Computed values

Compound; System; Functional; Strain energy [meV/atom]; Average in-plane stress (tensile positive) [GPa]
ceria (CeO2); (001) in-plane biaxial strain of +1%; DFT (PBEsol); 2.875; 3.891